At the vdW-DF-cx level, LaAu3Al2 intermetallic (No. 191) (remark: without LO-TO splitting) shows a highest optical phonon frequency at Γ of 322 cm⁻¹.
According to r²SCAN+D3(BJ), CuC6F5 (No. 63) (remark: doubtful) has a directionally averaged hole effective mass (harmonic mean) of 1.166 m_e.
According to PET-OMat-S (machine-learned potential), BaMoBiO6 (barium molybdenum bismuth oxide) (No. 149) (remark: without LO-TO splitting) has a highest optical phonon frequency at Γ of 661 cm⁻¹.
At the optB86b-vdW level, Ti2MoRh (Pm-3m) (remark: doubtful: it includes the strain energy of another functional's geometry) shows a formation energy from the elements of -0.5 eV/atom.
According to r²SCAN, La3Fe2O3P2 (I4/mmm) (+3% shear strain between [100] and [001]) has an average nearest-neighbor distance ⟨d_NN⟩ of 2.214 angstrom, a minimum distance from P to its nearest neighbors of 1.853 angstrom and a maximum distance from P to its first-shell neighbors of 1.853 angstrom.
At the PET-OMat-S (machine-learned potential) level, HfV2N (hafnium vanadium nitride) (No. 129) (remark: doubtful: the cell is unstable against strain in DFT) shows a bulk modulus of 201 GPa.
According to MACE-MPA-0 (machine-learned potential), CeIrCoSi2 (cerium iridium cobalt silicide) (No. 5) has a formation energy from the elements of -0.9 eV/atom.
According to r²SCAN, ordered Sn0.4Ge0.6S0.2Se0.8 (No. 160) ((10-10) biaxial strain, ε = +1.2%) has a calculated smallest direct gap of 0.461 eV.
At the SevenNet-0 (machine-learned potential) level, VPd2Au intermetallic (No. 166) shows a volume per atom of 16 Å3/atom.
According to HSE06, AuHg2GaS4 (gold mercury gallium sulfide) (No. 121) has a formation energy from the elements of -0.3 eV/atom.
According to r²SCAN+rVV10, MnFe3Co3 (Fmm2) has a N(E) within ~0.2 eV of E_F of 0.538 states/eV per atom, an electron spin polarization in an energy window around E_F of -42.47 % and a largest atomic spin magnetic moment of 3.316 μ_B.
At the rev-vdW-DF2 level, tellurium (No. 76) (remark: doubtful: the gap is so narrow that the bands may be inverted) shows an effective mass of electrons of 0.11 m_e. As measured, Te (P3121) has an electron mass of 0.08 m_e (density-of-states).
According to PBEsol, anti-rutile dititanium nitride ((100) biaxial strain, ε = -1.2%) has a calculated bandgap of 0.0 eV.
At the PBEsol level, ordered Rb0.5Na2.5As (No. 156) shows a C44 of 8.51 GPa, a Poisson's ratio (Hill) of 0.255, a longitudinal sound speed in the polycrystalline material of 3.400 km/s, a v_t (polycrystal) of 1.950 km/s and a Debye temperature from elastic constants of 212.0 K.
At the HSE06 level, Na2AlBSe4 (No. 82) shows an effective mass of electrons of 0.23 m_e.
According to r²SCAN, Fe5B2Si (No. 140) (uniaxially strained by +1.6% along [100]) has a volume per atom of 10 Å3/atom.